Calculated properties

PBEsol on r²SCAN geometries gives Mn migration by the vacancy mechanism in TiN (Fm-3m) (on N's site, paired with a vacancy of N, rich limits set by the pure elements or spontaneous vacancies, ignoring other compounds) (remark: the same calculation in r2SCAN missed its lab check; diffusion in real samples may be far faster) an activation energy for diffusion including vacancy formation in the titanium-rich limit of 2.22 eV and an activation energy for diffusion including vacancy formation in the nitrogen-rich limit of 4.76 eV.
PBEsol on r²SCAN geometries gives vacancy-mediated migration of Cu in cubic W (wolfram) (Im-3m, No. 229) (substitutional on the W site, paired with V_W) (remark: the same calculation in r2SCAN missed its lab check on differences between solutes) a Q with thermal equilibrium vacancies of 4.99 eV and a diffusion activation energy at constant vacancy concentration of 1.57 eV.
PBEsol on r²SCAN geometries predicts that Zn migration by the vacancy mechanism in NiAl (Pm-3m) (on Al's site, paired with a vacancy of Al, rich limits set by the pure elements or spontaneous vacancies, ignoring other compounds) (remark: the same calculation in r2SCAN missed its lab check; an upper bound; diffusion in real samples may be far faster) has an activation energy for diffusion including vacancy formation in the nickel-rich limit of 2.87 eV and an activation energy for diffusion including vacancy formation in the aluminum-rich limit of 3.99 eV.
PBEsol on r²SCAN geometries predicts that vacancy-mediated migration of Ru in hexagonal Ti<sub>5</sub>Si<sub>3</sub> (pentatitanium trisilicide) (P6<sub>3</sub>/mcm, No. 193) (Ti sublattice, paired with V_Ti, rich limits at the elemental references or the onset of spontaneous vacancy formation, other compounds not considered) (remark: the same calculation in r2SCAN missed its lab check; diffusion in real samples may be far faster) has an activation energy for diffusion including vacancy formation in the titanium-rich limit of 5.87 eV and an activation energy for diffusion including vacancy formation in the silicon-rich limit of 4.53 eV.